DFT results

Formula; Space group; Case; Functional; Result; measured
Cs8Pt; I4/m; (100) surface; r2SCAN; work function 2.0 eV; -
AlS (aluminium monosulfide); No. 10; -; Slack's formula on r2SCAN's elastic constants; lattice thermal conductivity at 300 K by Slack's formula 0.5 W/(m K); -
CaLa3Te4; No. 221; -; r2SCAN+rVV10; bulk modulus 56 GPa; -
Ba3CaTe2S3; P63/m; (10-10) surface; r2SCAN+rVV10; ionization potential 3.9 eV; -
CdVO3; No. 2; -; r2SCAN+U; bulk modulus 154 GPa; -
Pd4Cu5Ge; No. 2; -; r2SCAN; energy of formation -0.2 eV per atom; -
Mn2WSi; No. 225; -; r2SCAN; energy of formation -0.1 eV per atom; -
Cu3Au-type MnPd3; -; -; r2SCAN; "density 10.44 g/cm³; energy above competing phases -1 meV/atom; cohesive energy 4.24 eV/atom; states at Fermi level 0.79 per eV per atom"; -
CsTaO3 (caesium tantalate); No. 57; -; PBE0; "electronic permittivity 2.75; lowest optical vibration at Γ 20 cm⁻¹; highest vibration at Γ, with the longitudinal shift 960 cm⁻¹"; -
SrLu3AlSiO9; No. 14; -; r2SCAN; bulk modulus 125 GPa; -
SnAs2; No. 12; -; r2SCAN; "density 5.49 g/cm³; energy above competing phases 44 meV/atom; cohesive energy 3.01 eV/atom"; -
BS (boron monosulfide); No. 166; -; HSE06; calculated band gap 3.0 eV; BS (rhombohedral (r-BS), R-3m): optical gap 3.1 eV (powder, absorption onset at 400 nm, p-type, UV-vis absorption)
CoPt2; P-3m1; -; r2SCAN; "shear modulus 92 GPa; Young's modulus 244 GPa"; -
SrO2 (strontium dioxide); No. 64; temperature: 600, bands: hse06, carriers: electrons, doping: 21; strained cells' levels (r2SCAN, without spin-orbit coupling); electrons' deformation potential 1.8 eV; -
U4PdGa12; No. 229; -; r2SCAN; energy of formation -0.5 eV per atom; -
Mo3As2Te2; No. 160; -; r2SCAN with the coupling to phonons; Sommerfeld coefficient γ in r2SCAN 15.16 mJ/(mol K²); -